Within RPBE on r²SCAN+rVV10 geometries, a P4mm BaTiO3(001) ferroelectric capacitor with SrO-terminated SrRuO3(001) top and bottom electrodes in short circuit (single-domain TiO2-terminated slab, 25 cation layers thick, cubic perovskite SrRuO3 constrained to the slab's in-plane lattice, abrupt contacts) (remark: the same calculation in r2SCAN+rVV10 missed its lab check; a band edge is near the Fermi level in r2SCAN+rVV10, so carriers may spill into the film; includes any change in the interface's bonding) is found to have a change in the electron barrier on polarization switching (pointing away from the electrode minus toward it) of 0.84 eV.
a shorted metal-ferroelectric-metal structure of Pca2_1 Hf0.5Zr0.5O2(001) with Mo(110) as top and bottom electrodes (8 cation planes thick, ordered alloy, bcc Mo strained to fit the film, abrupt single-domain model, polarization counted from cubic fluorite, with 1 O removed for each outermost cation at its top interface, at the top electrode) was studied in LDA on r²SCAN+rVV10 geometries (remark: the same calculation in r2SCAN+rVV10 missed its lab check; includes any change in the interface's bonding), where its change in the electron barrier on polarization switching (pointing away from the electrode minus toward it) equals 0.78 eV.
Within LDA on r²SCAN+rVV10 geometries, a zero-bias junction of w-Al0.75Sc0.25N(0001) with Zr-terminated ZrN(111) on both sides (8 cation layers thick, ordered alloy with minority cations in zigzag chains, rock-salt ZrN strained to match the film, abrupt interfaces, single domain) (remark: the same calculation in r2SCAN+rVV10 missed its lab check; a band edge is near the Fermi level in r2SCAN+rVV10, so carriers may spill into the film; includes any change in the interface's bonding) is found to have a change in the electron barrier on polarization switching (pointing away from the electrode minus toward it) of -1.03 eV.
Within RPBE on r²SCAN+rVV10 geometries, tetragonal (P4mm) BaTiO3(001) sandwiched between short-circuited Pt(001) electrodes (17 cation planes with TiO2 outermost, ε_biaxial = -2%, Pt in the fcc structure strained to the film's in-plane cell, sharp-interface monodomain model) (remark: the same calculation in r2SCAN+rVV10 missed its lab check; sensitive to the k-mesh; carriers spilled into the film in r2SCAN+rVV10, so barriers and fields reflect a pinned band edge, not the interface; includes any change in the interface's bonding) is found to have a change in the electron barrier on polarization switching (pointing away from the electrode minus toward it) of 0.69 eV.